Calculated properties

With LDA, we obtain for ZrHf2S4Se2 (Cm, No. 8) an excess enthalpy over a mechanical mixture of P31m Hf3S4Se2 and P31m Zr3S4Se2 of 0.300 meV atom⁻¹.